First-principles data

GFN1-xTB (tight binding) gives silver tetraiodomercurate(II) (#111) a conduction-band effective mass of 0.34 m0. DFT (PBEsol) gives Br3ClGeK2 (#71) a conduction-band effective mass of 0.15 m0.